Simulation summary

Compound  Space group  Functional  Remark  Highest zone-center phonon frequency [cm-1]
CoYLa  Immm  DFT (PBEsol)  without LO-TO splitting  187